Computed values

We ran PET-OMAD-S (machine-learned potential) on a (100)-oriented surface of monoclinic ordered Sc0.8Al0.2N (C2/m) (18.2 Å thick film) and found that its specific surface energy is 3.4 J m-2.